BeV2O6 in I-42d, temperature: 800 | PET-MAD corrected by r2SCAN, by classical dynamics | mean linear thermal expansivity α in the range 300–800 K -7.0 10⁻⁶/K